Relaxed structures from a DFT study of the aqueous cleavage of the Si-N bond of Si(NHSiH3)(OH)2-NHSiH3 (a cluster model of silicon nitride) by OH⁻; 3 further explicit waters

They can include metastable forms and fragments. Learned potentials proposed many of the starting structures.

An intermediate (17 H, 2 N, 6 O and 3 Si atoms, charge -1, singlet), relaxed in B3LYP-D4 in a continuum of water:
28
pbc="F F F"
O 1.885 -1.675 -1.422
Si 0.835 -0.476 -0.712
O 1.579 -0.485 0.767
N -0.408 1.08 -0.069
Si -1.276 1.992 -1.328
N -0.602 -1.428 -0.956
Si -0.646 -2.958 -1.747
O 1.287 0.684 -1.857
O 1.155 2.873 1.845
O -1.873 -0.118 2.312
O 0.541 0.593 2.909
H 2.24 -2.304 -0.78
H 1.165 -0.066 1.591
H 0.193 1.737 0.456
H -1.662 1.096 -2.436
H -0.414 3.095 -1.8
H -2.509 2.564 -0.729
H -1.838 -1.056 2.075
H -0.208 -2.923 -3.167
H 0.139 -4.024 -1.068
H -2.071 -3.398 -1.74
H 1.948 0.343 -2.476
H 2.093 2.837 1.608
H 0.958 0.294 3.728
H -0.932 0.11 2.63
H -1.504 -1.093 -0.625
H 0.976 2.006 2.347
H -1.053 0.702 0.643
